Formula  Symmetry  Method  Calculated band gap [eV]
stannite Ag2CdGeSe4  I-42m  HSE06  0.9
KYMnSe3  #63  HSE06  2.9
Co3GeSe5  #10  HSE06  0.0
Na3ScNp2S6  #12  r2SCAN  0.5
NaCaP3O9  #2  HSE06  7.5
Na2Mn3Cl8  #166  HSE06  5.0
Mg2CdZnSe4  #121  r2SCAN+rVV10  2.2
Eu3V2O8  C2  HSE06  1.4